Computed values

[an optimally tuned hybrid with spin-orbit coupling] tetragonal bismuth oxyiodide: theoretical energy band gap = 2.33 eV; vs measured: band gap 1.86 eV
[r2SCAN+rVV10] SrRuB (P4/nmm): net magnetic moment μ = 0.00 μB per atom
[r²SCAN] RbPt₃Bi₂ (I4/mmm), element: Pt: avg. screening shift (Pt 4f7/2) = 0.63 eV
[r2SCAN+rVV10] Hg₂W₂TeSe₃ (P3m1): volume per atom = 23.2 Å^3/atom